Calculated properties

1. ZB InP, sodium substituting for indium (Na_In), charge -1, spin 1/2, about C3v symmetry, nucleus: P with 3 In at 2.50 to 2.51 Å and 1 Na at 2.66 Å, 4.55 Å from the atom with the most spin, mean of 3 alike: hybrid DFT (HSE06) (remark: the isotropic part lacks core polarization) principal ³¹P hyperfine value (smallest in size) 6.07 MHz, principal ³¹P hyperfine value (middle in size) 6.37 MHz, principal ³¹P hyperfine value (largest in size) 25.1 MHz